Calculated properties

| compound | system | theory | lattice constant a [Å] | lattice constant c [Å] | mean distance from the doped site to its 10 nearest neighbours [Å] | change in volume per atom [%] |
|---|---|---|---|---|---|---|
| TlSe-type In0.5Ga0.5Te | Pb substituting for In (PbIn), 1 of 8 replaced | r²SCAN | 8.561 | 6.737 | 3.559 | -0.313 |